Simulation summary

Formula  Space group  Theory  Lattice constant a [Å]  Lattice constant c [Å]  Density [g/cm³]  Mean distance to the nearest neighbour [Å]  Shortest distance between two atoms [Å]
Au₅Al  P-62m  GGA-PBEsol  4.970  4.664  16.84  2.823  2.789
SrCuP  P-6m2  r²SCAN  4.072  4.338  4.856  2.633  2.351